Q: What does r²SCAN+rVV10 give for the band of the skeletal bend at Ru bonded to six C and O (mixed with the skeletal bend at C bonded to O and Ru; skeletal bend at CH bonded to two C and Ru; one mode per cell) at the reacting site after the step Ru(chd)(CO)3 → Ru(chd)(CO)2* + CO (chd = 1,3-cyclohexadiene) on α-cristobalite SiO₂(101) with a single-silanol density of 4.9 nm⁻² (in-plane cell area of 1.6 nm²) (remark: such values missed their lab check in r2SCAN+rVV10; the product may have lower forms)?
A: The wave number (harmonic) is 603 cm⁻¹.

Task: estimate the rev-vdW-DF2 result for the band of the antisymmetric C-H stretch of CH3 bonded to C (the higher in wavenumber of 2 such; one mode per cell) at the reacting site after the step ZnEt2 → ZnEt* + Et* on Ru(0001), with a quarter layer of O in hcp hollows (2×2) (1.0 nm² cell) (remark: such values missed their lab check in r2SCAN+rVV10; the product may have lower forms).
Answer: wave number (harmonic) 3033 cm⁻¹

Task: estimate the PBEsol result for the band of the antisymmetric W-F stretch of F bonded to W (mixed with the Ga-O stretch of OH bonded to Ga and In; 2 modes per cell) at the reacting site after the step O-H* + O-WF5* → (O)2WF4* + HF (earlier: WF6 binds at O-H and loses F as HF) on a-InGaZnO₄ (6.9 OH/nm²) (in-plane cell area of 1.2 nm²) (remark: such values missed their lab check in r2SCAN+rVV10; one small patch, and a learned potential made the glass; the product may have lower forms).
Answer: ω_harm (intensity-weighted mean) 539 cm⁻¹

Q: What does HSE06 at r²SCAN's lattice give for the V_Hf–P_Si pair in hafnium silicate (HfSiO₄) (I4₁/amd) (charge -3, C2v symmetry, local vibrational mode: the highest of 2) (remark: its lab check passed, but had no case like this)?
A: The wave number within the harmonic approximation is 1216 cm⁻¹.

Task: estimate the r²SCAN+rVV10 result for a loss peak (mostly the bend of NH bonded to two Si) in the infrared difference spectrum (after less before, reacting groups only, field normal to the surface, 20 cm-1 line width) of the step N-H* + B2H6 → N-B2H5* + H2 on β-Si₃N₄(0001) surface terminated with 6.0 NH₂ and 6.0 NH per nm² (in-plane cell area of 1.5 nm²) (remark: such values missed their lab check in r2SCAN+rVV10; the product may have lower forms).
Answer: wave number (harmonic) 1219 cm⁻¹

Q: What does RPBE at r²SCAN's lattice give for a Mg_Si center in 4H-silicon carbide (4H polytype, charge +1, C3v symmetry, local vibrational mode: the highest of 3, mostly of atoms other than the defect's Mg, 2-fold degenerate, in a phonon gap) (remark: its lab check passed, but had no case like this)?
A: The wave number within the harmonic approximation is 658 cm⁻¹.

Q: What does rev-vdW-DF2 give for the band of the antisymmetric Hf-N stretch of NH2 bonded to Hf (2 modes per cell) at the reacting site before the step N-H* + N-Hf(NH2)3* → (N)2Hf(NH2)2* + NH3 (earlier: HfCl4 binds at N-H and loses Cl as HCl, then NH3 replaces the grafted group's Cl with NH2, releasing HCl (three times)) on AlN(10-10), with one NH2 on each top Al and one H on each top N (0.9 nm² cell) (remark: less sure, as it couples to atoms that were held)?
A: The ω_harm (intensity-weighted mean) is 526 cm⁻¹.

Task: estimate the HSE06 at r²SCAN's lattice result for Si on Hf's site next to W on Hf's site in monoclinic HfO2 (P21/c) (charge 0, C1 symmetry, local vibrational mode: the 2nd highest of 2, mainly a stretch of O-Si) (remark: its lab check passed, but had no case like this; may lie within the host's longitudinal optical band).
Answer: wave number within the harmonic approximation 866 cm⁻¹

Q: What does r2SCAN give for F on O's site next to interstitial H in alpha-quartz GeO2 (P3121) (charge 0, C1 symmetry, local vibrational mode: the 2nd highest of 3, mainly a stretch of Ge-F, in a phonon gap) (remark: its lab check passed, but had no case like this)?
A: The wave number within the harmonic approximation is 677 cm⁻¹ and the ω_harm (defect H → D) is 674 cm⁻¹.

Q: What does PBEsol at r²SCAN's lattice give for the B_Ga–As_Ga pair in zinc-blende gallium arsenide (F-43m) (charge 0, Cs symmetry, local vibrational mode: the 3rd highest of 3)?
A: The harmonic wavenumber for a supercell of 64 lattice sites with single-k-point sampling is 480 cm⁻¹.

Task: estimate the r2SCAN result for the Hᵢ–P_Te pair in zinc-blende cadmium telluride (F-43m) (charge 0, C3v symmetry, local vibrational mode: the 3rd highest of 4, 2-fold degenerate) (remark: the structure may be metastable in r2SCAN).
Answer: wave number within the harmonic approximation 287 cm⁻¹, harmonic wavenumber for a supercell of 64 lattice sites with single-k-point sampling 289 cm⁻¹ and ω_harm (defect H → D) 273 cm⁻¹

Q: What does r2SCAN give for the Nᵢ–B_Ga pair in hexagonal gallium nitride (charge +3, Cs symmetry, local vibrational mode: the 2nd highest of 13)?
A: The wave number within the harmonic approximation is 1166 cm⁻¹ and the mode wavenumber in the harmonic approximation (defect B as B-10 rather than B-11) is 1205 cm⁻¹.

Q: What does r²SCAN+rVV10 give for a gain peak (mostly the Si-H stretch of SiH bonded to three Si) in the infrared difference spectrum (after less before, reacting groups only, field normal to the surface, 20 cm-1 line width) of the step Si-H* + Hf(OMe)4 → Si-Hf(OMe)3* + MeOH on Si(100)-(2×1), with one H on each dimer atom (1.2 nm² cell) (remark: the product may have lower forms)?
A: The wave number (harmonic) is 2134 cm⁻¹.

Q: What does rev-vdW-DF2 give for the band of the O-H stretch of OH bonded to two Al (the lower in wavenumber of 2 such; 3 modes per cell) at the reacting site before the step Ru(dmbd)(CO)3 → Ru(dmbd)(CO)2* + CO (dmbd = 2,3-dimethylbutadiene) on OH-terminated α-Al₂O₃(0001) with 15.3 bridging OH nm⁻² (in-plane cell area of 1.4 nm²) (remark: such values missed their lab check in r2SCAN+rVV10)?
A: The ω_harm (intensity-weighted mean) is 3672 cm⁻¹.

Task: estimate the rev-vdW-DF2 result for the band of the Zr-O stretch of OH bonded to Zr (one mode per cell) at the reacting site after the step O-HfCl3* + H2O → O-HfCl2(OH)* + HCl (earlier: HfCl4 binds at O-H and loses Cl as HCl) on hydroxylated m-ZrO₂(-111) with 4.5 bridging OH/nm² (in-plane cell area of 1.3 nm²) (remark: such values missed their lab check in r2SCAN+rVV10; the product may have lower forms; less sure, as it couples to atoms that were held).
Answer: wave number (harmonic) 510 cm⁻¹

Q: What does PBEsol give for the band of the scissor of SH2 bonded to Zn (the higher in wavenumber of 2 such; one mode per cell) at the reacting site after the step S-H* + SiMe3(NMe2) → S-SiMe3* + HNMe2 on one-third dissociated H₂S monolayer on zinc-blende ZnS(110) (one molecule per surface Zn, fragments SH and H) (in-plane cell area of 1.2 nm²) (remark: the product may have lower forms)?
A: The wave number (harmonic) is 1110 cm⁻¹.